Computed values

compound  system  theory  result
wurtzite-type AlN with scandium substituted on 37.5% of the cation sites  cell and ions relaxed to zero stress, single Al30Sc18N48 SQS cell  r²SCAN+rVV10  average Bader charge per Al atom 2.49 e; average Bader charge per Sc atom 1.88 e; average Bader charge per N atom -2.26 e
layered hexagonal Al0.75Sc0.25N doped with 8.33 cat% Ga, held flat  on a wurtzite-phase (0001) template at -1% epitaxial strain, single quasirandom Al32Sc12Ga4N48 supercell  r²SCAN+rVV10  average Bader charge per Al atom 2.52 e; average Bader charge per Ga atom 1.70 e; average Bader charge per Sc atom 1.85 e; average Bader charge per N atom -2.28 e